Calculated properties

Within RPBE, hcp Ru asymmetric 70° GB (10 -6 -4 1)/(8 -6 -2 -9) with interstitial H (site 58 of 112, sorted from most to least stable with an ML potential, 0.99 solute atoms nm⁻²) (remark: not checked against measurements; it moved off that site as it relaxed) is found to have a binding energy relative to the solute's most stable bulk Ru site, negative when bound of -0.23 eV.

RhCl(PF3) on Rh(111) with 4.0 preadsorbed I atoms per nm² (surface cell area 1.01 nm²) was studied in rev-vdW-DF2 (remark: this method missed its lab check on clean surfaces), where its formation energy E_f with respect to solid rhodium and gaseous HCl, HF, PH3 and H2 equals -2.91 eV and its ΔE_ads relative to the clean surface (positive = weaker adsorption) equals 0.30 eV.

an isolated neutral P–Bi atom pair (pair energy minus the sum of the isolated-atom energies, lowest state found) was studied in scalar-relativistic r2SCAN (remark: not checked against measurements; lacks spin-orbit coupling, which matters here), where its interaction potential at an internuclear distance of 1 Å equals 154.7 eV, its interaction potential at an internuclear distance of 1.1 Å equals 101.8 eV, its interaction potential at an internuclear distance of 1.2 Å equals 67.79 eV, its interaction potential at an internuclear distance of 1.3 Å equals 45.02 eV, its interaction potential at an internuclear distance of 1.4 Å equals 29.32 eV and its interaction potential at an internuclear distance of 1.5 Å equals 18.34 eV.

Within HISS, Co_i in baddeleyite-type HfO2 (spin magnetic moments of 1 and 2 μB in charge states +2 and +1, respectively) (remark: a lower electronic state was found; such barriers missed their lab check, and real ones can be far lower) is found to have a classical electron trapping barrier from configuration-coordinate potential energy curves, defect charge +2 before capture of 0.43 eV and a Marcus activation energy for electron capture by the defect in charge state +2 of 0.39 eV.

Within r²SCAN, Ni-site Ir in amorphous Ni55W45 (averaged over sites) (remark: this method missed its lab check; a learned potential made the glass; sites were chosen for an easy hop of the host's atom) is found to have a vacancy-mechanism activation energy referenced to Ni self-diffusion, ΔE_m − E_b with E_b positive for attraction of 0.05 eV.

The reaction aniline → NHPh* + H* (by N-H scission) on a-MoO3 with 4.1 OH/nm² (Mo native oxide model) (1.46 nm² surface unit cell, gas-phase pressure of 10 Pa) was studied in transition-state theory on optB88-vdW//r2SCAN+rVV10 (remark: r2SCAN+rVV10 missed its lab check on sticking probabilities; a spin crossing wasn't calculated; an electron probably moves on adsorption; its electronic state is in doubt; one patch of a glass that a learned potential made; the adsorbed molecule is an ion; the path was followed in a higher electronic state; with estimated vibrations), where its log10 of the surface reaction rate constant relative to the adsorbed state, k in s⁻¹, T = 250 °C equals -0.6.

Within r2SCAN ΔSCF, a Hf atom (bonded to 6 O at 2.05 to 2.44 Å and 2 Pt at 2.99 to 3.43 Å; 3.0 Å into the amorphous HfO2 from the electrode's outer plane) in a stack of amorphous HfO2 between Pt(111) electrodes (remark: atoms' shifts narrowly missed their lab check; one small model of the interface; the stack has a lower, rebuilt form; the shift's zero is unsure by a few tenths of an eV; the frozen core made Hf's shifts 21% too large in test molecules) is found to have an E_B − ⟨E_B⟩ for Hf 4f (average taken in amorphous HfO2, 3–5.5 Å from the metal) of -0.03 eV.

An O atom (neighbours Ga at 1.86 Å (which has 4 O), Ga at 1.92 Å (5 O), Zn at 1.97 Å (4 O)) in amorphous In-Ga-Zn oxide (In:Ga:Zn = 2:1:2) (defect-free, quenched sample 1, 1 eV broadening, energy scale calibrated to ZnO's measured peak) was studied in LAK with a full core hole on r2SCAN geometries (remark: not checked against measurements; a learned potential made the glass), where its maximum cross section σ_max of the sole O K-edge absorption peak equals 1.26 Mb.

Within r2SCAN on HSE06 geometries, Fe on Ga's site next to a vacancy of Ga in wurtzite GaN (space group P63mc) (charge -3, spin 5/2, about C1 symmetry, nucleus: Ga with 4 N at 1.92 to 1.96 Å, 3.2 Å from the atom with the most spin, the lower in isotropic coupling's size of 2 such) (remark: the isotropic part lacks core polarization; in a test radical the isotropic part was over 25% off the all-electron value) is found to have a Fermi contact term for ⁶⁹Ga of 7.68 MHz and a Ga-69 dipolar hyperfine constant A_dip (A∥ = A_iso + 2A_dip) of 0.93 MHz.

Within ωB97M-V//ωB97X-D3(BJ), the gas-phase dissociation Ta(SiMe3)Cl4⁻ → Ta(SiMe3)Cl3 + Cl⁻ (remark: not checked against measurements) is found to have a 0 K dissociation energy of 2.60 eV.

Within HSE06, SrPd2Si2 (space group I4/mmm) (crystal structure from r2SCAN) is found to have a G/A (ballistic) across (001) of 0.640 ×10¹⁵ S/m², a G/A (ballistic) across (100) of 0.689 ×10¹⁵ S/m², a G/A (ballistic) across (110) of 0.660 ×10¹⁵ S/m², a G/A (ballistic) across (101) of 0.694 ×10¹⁵ S/m² and a G/A (ballistic) across (111) of 0.675 ×10¹⁵ S/m².

the gas-phase dissociation TiCl3(NCO) → TiCl3 + NCO was studied in r2SCAN-D4//ωB97X-D3(BJ) (remark: not checked against measurements), where its dissociation energy at 0 K equals 4.22 eV.